tausonite (STO), external pressure of 6 GPa / GGA-PBE (remark: doubtful) / orientationally averaged effective hole mass (harmonic average): 1.095 m₀